{"compound": "reduced-density amorphous InGaZnO4 (ρ = 5.53 g cm⁻³)", "system": "O atom (bonded to 1 Ga and 2 Zn at 1.84 to 1.97 Å), melt-quench model no. 5, without defects", "method": "LAK on r²SCAN geometries", "remark": "such values missed their lab check; a learned potential made the glass", "¹⁷O C_Q [MHz]": 4.24}